third transition state in the aqueous cleavage of the Si-O bond of Si(OH)2-O in the ring Si(OH)2O(SiH2O)2 (a cluster model of strained SiO2) by water (helped by H3PO4), 3 further explicit waters, etchant at 1 mol/L, associative path; at this point: Si-O breaks and H transfer by ωB97M-V/SMD//B3LYP-D4 → Si–O(leaving group) Wiberg bond index 0.37, IAO-derived charge of the silicon center 1.87 e, IAO-derived partial atomic charge on the O being displaced -0.91 e
third intermediate in the aqueous cleavage of the Si-O bond of SiF3-OSi(OSiH3)3 (a cluster model of SiO2) by acid hydrolysis with H3O⁺, 3 further explicit waters, etchant at 1 mol/L, associative path; at this point: adduct by ωB97M-V/SMD//B3LYP-D4 → Si–O(leaving group) Wiberg bond index 0.43, IAO-derived charge of the silicon center 2.04 e, IAO-derived partial atomic charge on the O being displaced -0.88 e
the second intermediate in the aqueous cleavage of the Si-O bond of Si(OH)2F-OSi(OH)3 (a cluster model of SiO2) by H2O2 (keeping its O-O bond), 3 further explicit waters, etchant at 1 mol/L, associative path; at this point: adduct by ωB97M-V/SMD//B3LYP-D4 → Si–O(leaving group) Wiberg bond index 0.41, IAO-derived charge of the silicon center 1.92 e, IAO-derived partial atomic charge on the O being displaced -0.86 e
second transition state in the aqueous cleavage of the Si-O bond of Si(C3H7)(OH)2-OSiH3 (a cluster model of a low-k film or a silane's monolayer) by F⁻, 3 further explicit waters, etchant at 1 mol/L, associative path; at this point: Si-O breaks by ωB97M-V/SMD//B3LYP-D4 → Si–O(leaving group) Wiberg bond index 0.23, IAO-derived charge of the silicon center 1.83 e, IAO-derived partial atomic charge on the O being displaced -1.03 e
third transition state in the aqueous cleavage of the Si-O bond of SiF3-OSi(OH)2F (a cluster model of SiO2) by HF with H3O⁺, 3 further explicit waters, etchant at 1 mol/L, its parts already together, associative path; at this point: H transfer by ωB97M-V/SMD//B3LYP-D4 → Si–O(leaving group) Wiberg bond index 0.43, IAO-derived charge of the silicon center 2.00 e, IAO-derived partial atomic charge on the O being displaced -0.91 e
first intermediate species in the splitting of the Si–O linkage of SiF3–OSi(OH)F2 (a molecular cluster model of SiO2) by HF attack in water, 3 further explicit waters, etchant at 1 mol/L, associative path; at this point: adduct by ωB97M-V/SMD//B3LYP-D4 → Si–O(leaving group) Wiberg bond index 0.64, IAO-derived charge of the silicon center 2.07 e, IAO-derived partial atomic charge on the O being displaced -1.03 e
second transition state in the aqueous cleavage of the Si-O bond of Si(OH)3-OZr(OH)3 (a cluster model of a silicate of Zr) by HF with H3O⁺, 3 further explicit waters, etchant at 1 mol/L, its parts already together, associative path; at this point: 3 H transfers by ωB97M-V/SMD//B3LYP-D4 → Si–O(leaving group) Wiberg bond index 0.57, IAO-derived charge of the silicon center 1.90 e, IAO-derived partial atomic charge on the O being displaced -0.91 e
the second transition state in the aqueous cleavage of the Si-O bond of Si(CH=CH2)(OH)2-OSiH3 (a cluster model of a low-k film or a silane's monolayer) by water (helped by H3PO4), 3 further explicit waters, etchant at 1 mol/L, associative path; at this point: H transfer by ωB97M-V/SMD//B3LYP-D4 → Si–O(leaving group) Wiberg bond index 0.50, IAO-derived charge of the silicon center 1.75 e, IAO-derived partial atomic charge on the O being displaced -0.99 e
second transition state of NH3-aided water attack on the SiO2 model cluster Si(OH)3-OSiH3 in aqueous solution (Si–O cleavage pathway), 3 further explicit waters, etchant at 1 mol/L, associative path; at this point: Si-O breaks by ωB97M-V/SMD//B3LYP-D4 → Si–O(leaving group) Wiberg bond index 0.23, IAO-derived charge of the silicon center 1.89 e, IAO-derived partial atomic charge on the O being displaced -1.05 e
second transition state in the aqueous cleavage of the Si-O bond of Si(OH)-O at a corner of the cube Si8O12, whose other corners bear H (a cluster model of SiO2) by HF with H3O⁺, 3 further explicit waters, etchant at 1 mol/L, its parts already together, associative path; at this point: H transfer by ωB97M-V/SMD//B3LYP-D4 → Si–O(leaving group) Wiberg bond index 0.67, IAO-derived charge of the silicon center 1.90 e, IAO-derived partial atomic charge on the O being displaced -0.99 e
second transition state in the aqueous cleavage of the Si-O bond of Si(CH3)2F-OSiH3 (a cluster model of a low-k organosilicate) by HF, 3 further explicit waters, etchant at 1 mol/L, associative path; at this point: Si-O breaks and H transfer by ωB97M-V/SMD//B3LYP-D4 → Si–O(leaving group) Wiberg bond index 0.38, IAO-derived charge of the silicon center 1.75 e, IAO-derived partial atomic charge on the O being displaced -0.96 e
second intermediate in the aqueous cleavage of the Si-O bond of Si(OSiH3)F2-OSiH3 (a cluster model of SiO2) by water (helped by ethylenediamine), 3 further explicit waters, etchant at 1 mol/L, associative path; at this point: adduct by ωB97M-V/SMD//B3LYP-D4 → Si–O(leaving group) Wiberg bond index 0.68, IAO-derived charge of the silicon center 1.92 e, IAO-derived partial atomic charge on the O being displaced -1.02 e